DFT results

According to r2SCAN meta-GGA, trigonal TlNpTiO6 (P312, No. 149) has a hole mass (in the ab plane) of 10 m_e and a hole mass (along c) of 1.4 m_e.
At the r2SCAN meta-GGA level, orthorhombic Y2CoRhZn (Imm2, No. 44) shows a nearest neighbours (Co–Rh) of 2.44 Å, a nearest neighbours (Co–Zn) of 2.56 Å and a nearest neighbours (Y–Co) of 2.83 Å.
According to r2SCAN+U, BaFePuO6 (P-31c) has a formation energy of -2.4 eV/atom.
At the r2SCAN meta-GGA level, tetragonal BaCa2Au2 (I4/mmm, No. 139) shows a mean Bader basin volume (Ba) of 32.1 Å³, a mean Bader basin volume (Ca) of 16.9 Å³ and a mean Bader basin volume (Au) of 45.0 Å³.
At the r2SCAN meta-GGA level, Ag2SiP2 (I-42d) shows a hole mass (in the ab plane) of 0.40 m_e and a hole mass (along c) of 0.18 m_e.
According to r2SCAN meta-GGA, orthorhombic Sr2GaAlTe5 (Cmc2_1, No. 36) has a r2SCAN gap without the coupling of 0.93 eV.
According to r2SCAN meta-GGA, Ba2Pd5P (I4mm) has a theoretical band gap of 0.0 eV.
At the r2SCAN meta-GGA level, monoclinic RhAu2Zn6 (C2/m, No. 12) shows a plasma frequency of 5.80 eV, a rms Fermi velocity of 8.95 ×10⁵ m/s, a resistivity times mean free path of 13.7 ×10⁻¹⁶ Ω m², a lowest plasma frequency of 5.20 eV, a highest plasma frequency of 6.29 eV and a resistivity times mean free path along best axis of 11.8 ×10⁻¹⁶ Ω m².
At the r2SCAN meta-GGA level, melilite-type Nd2Be2SiO7 shows a mean Bader charge (Nd) of 2.25 e, a mean Bader charge (Be) of 1.76 e, a mean Bader charge (Si) of 3.31 e and a mean Bader charge (O) of -1.62 e.
At the r2SCAN meta-GGA level, HfTiC (P3m1) shows an interband ε2 (3 eV) of 14 and an interband ε2 (5 eV) of 11.
At the r2SCAN+rVV10 level, orthorhombic Y5Sb4S (Immm, No. 71) shows a states at the Fermi level of 0.23 per eV per atom.
At the r2SCAN meta-GGA level, orthorhombic Sc3Co6P5 (Pmmn, No. 59) shows a magnetic moment of 0.0 μB/atom.